Simulation summary

Au3Ba–a-SiO2 interface by r2SCAN with HSE06 band edges (remark: a learned potential made the glass; doubtful) → p-type SBH 6.21 eV
P63/mmc Ti(0001) on F-43m BAs(111)A, fit 2 by r2SCAN+rVV10 with HSE06 band edges (remark: this method failed a lab check: a barrier's change between two metals on one substrate) → n-type SBH 0.979 eV, p-type SBH 0.775 eV